First-principles data

Calculations on C4H4N8O2 [P21/c] (at 1.5 GPa) with rVV10 yield a calculated smallest direct gap of 2.113 eV.